DFT results

Q: What does r2SCAN+rVV10 give for β-Si3N4(10-10) with 4.5 NH2 and 4.5 NH per nm², in which Br has replaced 4.5 NH2 per nm² (1.32 nm² surface cell)?
A: The shift of the vacuum level from the unmodified surface (against the potential deep in the slab) is 1.68 eV.

Task: estimate the rev-vdW-DF2//r2SCAN+rVV10 result for SiO2(0001) α-quartz surface bearing 9.7 F atoms per square nanometre, after each of 0.7 O atoms per square nanometre was swapped for 2 F atoms (1.44 nm² surface cell).
Answer: shift of the vacuum level from the unmodified surface (against the potential deep in the slab) 0.01 eV

Q: What does r2SCAN+rVV10 give for H/4H-SiC(11-20) at 29.8 H per nm², starting from the bare surface (1.07 nm² surface cell) (remark: a rebuilt layer, which a real surface needn't reach; this method missed its lab check on level shifts)?
A: The shift of the vacuum level from the unmodified surface (against the potential deep in the slab) is -0.63 eV.

Q: What does HSE06//r2SCAN+rVV10 give for Si(111)-(2×2) with adatoms and rest atoms and 3.9 HCl nm⁻² adsorbed on the initially clean surface (1.53 nm² surface cell) (remark: a rebuilt layer, which a real surface needn't reach; r2SCAN+rVV10 missed its lab check on level shifts)?
A: The shift of the vacuum level from the unmodified surface (against the potential deep in the slab) is 0.44 eV.